{"compound": "monoclinic AsSe3Tl", "space_group": "P21, No. 4", "method": "HSE06 hybrid DFT", "electron effective mass [m_0]": 0.26}
{"compound": "orthorhombic Cu6FePd5 (001)", "space_group": "Immm, No. 71", "system": "11.5 Å thick", "method": "WC", "magnetic moment per atom [μ_B/atom]": 0.32}
{"compound": "hexagonal ordered Zr2CTe0.5Se0.5 (11-20)", "space_group": "P-6m2, No. 187", "system": "8.7 Å thick", "method": "HSE06 hybrid DFT", "remark": "doubtful: it includes the strain energy of another functional's geometry", "surface formation energy [J m-2]": 1.90}
{"compound": "hexagonal In2MgP2", "space_group": "P63/mmc, No. 194", "method": "r2SCAN+D4", "density of states within about 0.2 eV of the Fermi energy [states/eV per atom]": 0.034}
{"compound": "Ta2VFe3", "space_group": "R-3m", "system": "Zr substituting for V, 1 in 4", "method": "PET-OMat-S (machine-learned potential)", "substitutional energy [eV]": 1.37}
{"compound": "tetragonal Be2P2Sr", "space_group": "I4/mmm, No. 139", "system": "neutral P vacancy defect (VP), 25 atoms per supercell, pure elements as reference", "method": "DFT (PBEsol)", "defect formation energy [eV]": 3.00}
{"compound": "Tl2HgSiSe4", "space_group": "I-42m", "method": "HSE06 hybrid DFT", "theoretical largest eigenvalue gap in the neighborhood of the Fermi level [eV]": 1.430, "theoretical occupied-unoccupied gap [eV]": 1.430}
{"compound": "tetragonal In7Pd2Sc", "space_group": "I4/mmm, No. 139", "system": "neutral C in an interstitial position (C_i), 30 atoms per supercell, pure elements as reference", "method": "r2SCAN+D3(BJ)-ATM", "remark": "doubtful: it includes the strain energy of another functional's geometry", "defect formation energy [eV]": 1.75}
{"compound": "cubic B3Ca4LiN6", "space_group": "Im-3m, No. 229", "system": "neutral H in an interstitial position (H_i), 28-site supercell", "method": "r2SCAN meta-GGA", "total spin moment m_s of the cell [Bohr magnetons]": 1, "largest atomic spin magnetic moment [Bohr magnetons]": 0.154}
{"compound": "tetragonal Al3CuNi2", "space_group": "P4/mmm, No. 123", "system": "Au-for-Cu substitution (AuCu), 1-in-4 replacement", "method": "BLYP", "density of states within about 0.4 eV of the Fermi energy [states/eV per atom]": 0.292}
{"compound": "Hf4ZnInC2", "space_group": "P-6m2", "system": "(11-20) surface, 8.2 Å film", "method": "PET-MAD-S 1.6 (machine-learned potential)", "surface formation energy [J m-2]": 2.25}
{"compound": "orthorhombic Ru2Si", "space_group": "Pnma, No. 62", "system": "Ni-for-Si substitution (NiSi), 1-in-8 replacement", "method": "HSE06 hybrid DFT", "substitutional energy [eV]": 2.81}
{"compound": "monoclinic ordered NbWS2.5Se1.5", "space_group": "Cm, No. 8", "method": "MS-PBEl", "density of states within about 0.4 eV of the Fermi energy [states/eV per atom]": 0.372}
{"compound": "tetragonal Al3Cu4W (110)", "space_group": "P4/mmm, No. 123", "system": "7.8 Å thick", "method": "HSE06 hybrid DFT", "theoretical band gap [eV]": 0.00}
{"compound": "hexagonal Se2SnZn", "space_group": "P63mc, No. 186", "system": "atomically thin sheet, layer count 3", "method": "SevenNet-l3i5+D3(BJ) (machine-learned potential)", "energy of cleavage [J m-2]": 0.34}
{"compound": "tetragonal GeO4V (110)", "space_group": "I41md, No. 109", "system": "8.9 Å thick", "method": "WC", "remark": "doubtful: it includes the strain energy of another functional's geometry", "surface formation energy [J m-2]": 0.96}
{"compound": "Heusler InMgNi2 (110)", "system": "8.6 Å thick", "method": "PET-MAD-S 1.6 (machine-learned potential)", "surface formation energy [J m-2]": 1.24}
{"compound": "orthorhombic Rh2Si (100)", "space_group": "Pnma, No. 62", "system": "10.7 Å thick", "method": "r2SCAN+rVV10", "remark": "doubtful: it includes the strain energy of another functional's geometry", "surface formation energy [J m-2]": 2.68}
{"compound": "rhombohedral Mg2Pb3S3Se2 (11-20)", "space_group": "R3m, No. 160", "system": "8.1 Å thick", "method": "r2SCAN meta-GGA", "remark": "doubtful: the cells may differ in a second way, such as a distortion that only some of them made, so their differences needn't come from the stated change", "conduction band minimum below the vacuum level [eV]": 3.13}
{"compound": "tetragonal Ca2PdSi3Zn4", "space_group": "P-4m2, No. 115", "system": "Ni-for-Zn substitution (NiZn) (site 3 of 3), 1-in-12 replacement", "method": "r2SCAN meta-GGA", "cell parameter a [Å]": 4.097, "lattice parameter c [Å]": 10.51, "mean dopant–neighbour distance over the 5 closest atoms [Å]": 2.383, "relative change in mean atomic volume [%]": -0.509}
{"compound": "monoclinic HfO4V", "space_group": "C2/m, No. 12", "system": "Bi-for-vanadium substitution (Bi_V), 1-in-6 replacement", "method": "r2SCAN meta-GGA", "remark": "doubtful", "theoretical largest eigenvalue gap in the neighborhood of the Fermi level [eV]": 0.821}
{"compound": "trigonal ordered In0.625Ga0.375Se0.625S0.375", "space_group": "P3m1, No. 156", "system": "Sb-for-S substitution (SbS) (site 1 of 3), 1-in-9 replacement", "method": "rVV10", "remark": "doubtful", "substitutional energy [eV]": 1.42}
{"compound": "cubic NTi3Zn2", "space_group": "P4132, No. 213", "system": "neutral Ti vacancy defect (VTi), 24-site supercell", "method": "r2SCAN meta-GGA", "maximum host-atom displacement [Å]": 0.177}
{"compound": "Cd3ZnSTe2Se", "space_group": "Pm", "method": "HSE06 hybrid DFT", "orientationally averaged effective hole mass (harmonic average) [m_0]": 0.251, "mixing enthalpy with respect to Amm2 Cd3ZnSTe3 and Amm2 Cd3ZnSSe3 [meV atom⁻¹]": 19.47}
{"compound": "CaTaNbRu3", "space_group": "I4/mmm", "method": "AM05", "remark": "doubtful: it includes the strain energy of another functional's geometry", "formation energy per atom [eV atom⁻¹]": -0.20}
{"compound": "Ag3SF2", "space_group": "C2/m", "system": "P substituting for S, 1 in 5", "method": "r2SCAN meta-GGA", "density of states within about 0.4 eV of the Fermi energy [states/eV per atom]": 0.226}
{"compound": "CuSn4", "space_group": "P4/nbm", "system": "(100) surface, 6.3 Å film", "method": "HSEsol+SOC", "remark": "doubtful", "density of states within about 0.2 eV of the Fermi energy [states/eV per atom]": 0.274}
{"compound": "orthorhombic SbTi5 (010)", "space_group": "Cmmm, No. 65", "system": "19.5 Å thick", "method": "PET-MAD-S 1.6 (machine-learned potential)", "surface formation energy [J m-2]": 2.26}
{"compound": "orthorhombic GeLaNRu2", "space_group": "Cmcm, No. 63", "method": "PET-MAD-S 1.6 (machine-learned potential)", "minimum optical phonon frequency ω_min at the Γ point (imaginary modes negative) [1/cm]": 95.83}
{"compound": "MgTi3O6", "system": "(11-20) film, about 8 Å thick (on the ordered crystal's own axes), with N for the outermost O", "method": "HISS", "theoretical band gap [eV]": 2.48}
{"compound": "cubic CoMn3", "space_group": "Pm-3m, No. 221", "system": "Ir-for-Co substitution (IrCo), 1-in-8 replacement", "method": "DFT (PBEsol)", "remark": "doubtful", "substitutional energy [eV]": -0.12}
{"compound": "tetragonal Mg2Rh2Zn (100)", "space_group": "P4/mbm, No. 127", "system": "12.9 Å thick", "method": "HSE06 hybrid DFT", "remark": "doubtful: it includes the strain energy of another functional's geometry", "surface formation energy [J m-2]": 1.66}